First-principles data

Crystal & Case & Theory & Remark & Result \\
\hline
amorphous InGaZnO4 (cooled at 3 K/ps) & O atom (bonded to 2 In and 1 Ga; 2.02 Å from the defect) at interstitial H (charge +1; as a hydroxyl; nearest metals Zn at 2.6 Å, Ga at 2.6 Å, Zn at 2.7 Å, In at 2.8 Å and In at 3.2 Å) & LAK on r2SCAN geometries & such values missed their lab check; a learned potential made the glass; includes a lasting rearrangement of the glass & ¹⁷O quadrupole coupling constant (C_Q) 4.15 MHz \\
amorphous In-Ga-Zn-O (In:Ga:Zn = 5:1:6) & O atom (bonded to 1 Ga and 3 Zn; 2.69 Å from the defect) at interstitial H (charge +1; as a hydroxyl; nearest metals Zn at 2.4 Å, Zn at 2.5 Å, In at 2.5 Å, Zn at 2.5 Å and Ga at 2.6 Å) & HSE06 on r2SCAN geometries & such values missed their lab check; a learned potential made the glass & ¹⁷O quadrupole coupling constant (C_Q) -2.91 MHz \\
amorphous In-Ga-Zn oxide (In:Ga:Zn = 2:1:1) & O atom (bonded to 2 In and 1 Zn; 3.82 Å from the defect) at interstitial H (charge -1; as H on metal; nearest metals In at 1.9 Å, In at 1.9 Å, In at 2.9 Å, Zn at 3.3 Å and Ga at 3.4 Å) & LAK on r2SCAN geometries & such values missed their lab check; a learned potential made the glass; usually not the lowest form at this charge; the sign means little, as η is near 1 & ¹⁷O quadrupole coupling constant (C_Q) -4.72 MHz \\
a-InZnO (In:Zn = 2:1) & O atom (bonded to 2 In and 2 Zn; 3.00 Å from the defect) at interstitial H (charge +1; as a hydroxyl; nearest metals Zn at 2.4 Å, Zn at 2.5 Å, In at 2.6 Å, In at 2.7 Å and In at 2.9 Å) & LAK on r2SCAN geometries & such values missed their lab check; a learned potential made the glass; the sign means little, as η is near 1 & ¹⁷O quadrupole coupling constant (C_Q) 0.87 MHz \\
amorphous In-Ga-Zn-O (In:Ga:Zn = 4:2:3) & O atom (bonded to 2 In, 1 Ga and 1 Zn; 2.93 Å from the defect) at an O vacancy holding two H (charge 0; as two H on metals; the missing O was bonded to 3 In; nearest metals In at 1.9 Å, In at 2.2 Å, In at 2.3 Å, Zn at 2.9 Å and Zn at 3.2 Å) & DFT (r2SCAN) & such values missed their lab check; a learned potential made the glass & ¹⁷O quadrupole coupling constant (C_Q) 2.54 MHz; ηQ 0.76 \\
amorphous In-Ga oxide (In:Ga = 1:1) & O atom (bonded to 1 In and 2 Ga; 3.16 Å from the defect) at an O vacancy (charge 0; the missing O was bonded to 2 In and 1 Ga; nearest metals In at 1.8 Å, In at 2.3 Å, Ga at 3.0 Å, Ga at 3.1 Å and Ga at 3.3 Å) & DFT (r2SCAN) & such values missed their lab check; a learned potential made the glass & ¹⁷O quadrupole coupling constant (C_Q) 6.15 MHz; ηQ 0.36 \\
amorphous In-Ga-Zn-O (In:Ga:Zn = 2:3:1) & O atom (bonded to 3 In; 3.55 Å from the defect) at an O vacancy (charge 0; the missing O was bonded to 1 In and 3 Ga; nearest metals In at 1.8 Å, Ga at 2.0 Å, Ga at 2.3 Å, Ga at 2.3 Å and Zn at 3.5 Å) & LAK on r2SCAN geometries & such values missed their lab check; a learned potential made the glass & ¹⁷O quadrupole coupling constant (C_Q) 4.76 MHz \\
amorphous In-Ga-Zn-O (In:Ga:Zn = 3:1:2) & O atom (bonded to 1 In, 1 Ga and 2 Zn; 3.94 Å from the defect) at an O vacancy holding one H (charge -1; as H on metal; the missing O was bonded to 4 In; nearest metals In at 1.9 Å, In at 2.0 Å, In at 2.3 Å, In at 2.3 Å and Ga at 3.5 Å) & HSE06 on r2SCAN geometries & such values missed their lab check; a learned potential made the glass; metals trap two of the electrons, and in HSE06 such forms are almost never as stable as charge +1 & ¹⁷O quadrupole coupling constant (C_Q) -2.65 MHz \\
amorphous In-Ga-Zn oxide (In:Ga:Zn = 10:1:1) & O atom (bonded to 2 In and 1 Ga; 2.75 Å from the defect) at interstitial H (charge -1; as a hydroxyl; nearest metals Ga at 2.4 Å, In at 2.4 Å, Zn at 2.6 Å, In at 2.8 Å and In at 3.1 Å) & DFT (r2SCAN) & such values missed their lab check; a learned potential made the glass; metals trap two of the electrons, and in HSE06 such forms are almost never as stable as charge +1; includes a lasting rearrangement of the glass & ¹⁷O quadrupole coupling constant (C_Q) 5.40 MHz; ηQ 0.39 \\
amorphous In-Ga-Zn-O (In:Ga:Zn = 1:3:6) & O atom (bonded to 1 Ga and 3 Zn; 3.36 Å from the defect) at interstitial H (charge -1; as a hydroxyl; nearest metals Zn at 2.5 Å, Ga at 2.5 Å, In at 2.6 Å, Zn at 2.6 Å and Zn at 2.9 Å) & HSE06 on r2SCAN geometries & such values missed their lab check; a learned potential made the glass; metals trap two of the electrons, and in HSE06 such forms are almost never as stable as charge +1; includes a lasting rearrangement of the glass; the sign means little, as η is near 1 & ¹⁷O quadrupole coupling constant (C_Q) 1.92 MHz \\
a-InGaO (In:Ga = 2:1) & O atom (bonded to 3 In and 1 Ga at 1.93 to 2.29 Å) (the lower in coupling of 2 such), defect-free quenched configuration #2 & LAK on r2SCAN geometries & such values missed their lab check; a learned potential made the glass & ¹⁷O quadrupole coupling constant (C_Q) 1.25 MHz \\
amorphous Ga2O3 & O atom (bonded to 4 Ga at 1.84 to 2.15 Å), defect-free quenched configuration #1 & LAK on r2SCAN geometries & such values missed their lab check; a learned potential made the glass; the sign means little, as η is near 1 & ¹⁷O quadrupole coupling constant (C_Q) 2.51 MHz \\